Calculated properties

| Crystal | Symmetry | System | Functional | Remark | Result |
|---|---|---|---|---|---|
| LiNbIrAl | F-43m | (110) surface plane, 4.3 Å thick film | HSE06 | - | computed energy band gap 0.00 eV |
| Na2TaBiO6 | R3 | Pb substituting for Na (site 2 of 2), 1 in 8 | PET-MAD-S 1.6 (machine-learned potential) | - | ΔE_sub 1.29 eV |
| CsRbHgTe | P4_222 | - | MACE-MPA-0 (machine-learned potential) | - | formation enthalpy -0.77 eV/atom |
| Hf2Ta4C5 | C2/m | B_C center (next to 6 Hf), 1 out of 15 | r²SCAN | - | ΔE_sub 0.76 eV |
| Sc2MnAgC | P4/mmm | neutral v_Mn center, supercell size: 30 atoms | r²SCAN | not the ground state | mean density of states in a window of roughly ±0.4 eV centred on E_F 0.511 states/eV per atom; near-E_F spin polarization -3.17 %; total magnetic moment per cell 14.13 μB; highest spin magnetic moment among all atomic sites 3.220 μB |
| WPtNi2 | I-4m2 | - | EAM (force field) | - | lowest optical phonon frequency at Γ (imaginary shown as negative) 117.6 cm^-1 |
| Cs2GeF2Br3Cl | Fmm2 | - | AM05 | doubtful: it includes the strain energy of another functional's geometry | excess enthalpy over a mechanical mixture of I4/mmm Cs2GeF2Cl4 and I4/mmm Cs2GeF2Br4 1.727 meV per atom |
| Cs2ZnSnTeSe3 | Cm | - | PBEsol | - | computed energy band gap 1.27 eV |
| RhAg3Zn4 | P4/mmm | (110) surface plane, 10.8 Å thick film | HISS | - | computed energy band gap 0.00 eV |
| HfZr2TiS4O4 | C2 | - | rMS-RPBEl | - | formation enthalpy -2.08 eV/atom |
| VSiO3 | C2/c | (001) surface, 9.9 Å film | optPBE-vdW | not the ground state | highest spin magnetic moment among all atomic sites 2.559 μB |
| CsCaInBr6 | P312 | (11-20) surface plane, 14.4 Å thick film | r²SCAN | - | γ_surf 0.15 J m-2 |
| Sr2Au5Al5 | Pmmm | Hg_Al center (next to 3 Al and 5 Au), 1 out of 10 | r²SCAN | - | lattice parameter a 4.375 Å; unit-cell parameter b 5.599 Å; unit cell dimension c 9.977 Å; mean dopant-site bond length (CN = 8) 2.887 Å; atomic volume change ΔΩ/Ω_0 1.569 % |
| Rb2Ag2HfTe4 | C222 | - | SCAN | doubtful: it includes the strain energy of another functional's geometry | formation enthalpy -0.84 eV/atom |
| YPt2Cu | I4/mmm | (100) surface plane, 4.1 Å thick film | MACE-MPA-0 (machine-learned potential) | - | γ_surf 1.26 J m-2 |
| Ta2Nb | - | (10-10) slab, slab thickness ca. 12 Å, Miller indices {211} in the underlying cubic lattice, Zr substitution at the outermost Ta positions | SCAN+rVV10 | - | mean density of states in a window of roughly ±0.2 eV centred on E_F 1.321 states/eV per atom |
| Ta3Mo | I4/mmm | (100) surface plane, 9.2 Å thick film | r²SCAN | - | mean nearest-neighbor separation 2.717 Å; separation of the film's two opposite outermost atomic planes 6.957 Å; minimum atomic pair distance r_min 2.660 Å |
| Pd12Ag3Cu | P4/mmm | neutral v_Pd center (site 3 of 5), supercell size: 32 atoms | r2SCAN+SOC | - | mean density of states in a window of roughly ±0.4 eV centred on E_F 0.942 states/eV per atom |
| Ba2Au2SnAs | P-6m2 | (11-20) surface, 4.6 Å film | PBEsol | - | mean density of states in a window of roughly ±0.2 eV centred on E_F 0.650 states/eV per atom |
| Cd2OSe | Cmc2_1 | (110) surface plane, 3.6 Å thick film | r²SCAN | - | γ_surf 0.33 J m-2 |
| Ba2LaRuO6 | R-3 | F_O center, 1 out of 18 | PBEsol+DMFT | not the ground state | max. long-lived d moment (PM state) 2.467 μB; instantaneous d-shell moment (maximum over sites) 2.762 μB |
| Zr2MnRh | P4/mmm | (110) surface plane, 11.3 Å thick film | HISS | doubtful: it includes the strain energy of another functional's geometry | γ_surf 1.41 J m-2 |
| Ti5Zn2Al | I4/mmm | (100) surface plane, 7.9 Å thick film | PET-MAD-S 1.6 (machine-learned potential) | - | γ_surf 2.02 J m-2 |
| Tl2MnSnCl6 | R-3 | - | r2SCAN+rVV10 | not the ground state | highest spin magnetic moment among all atomic sites 4.518 μB |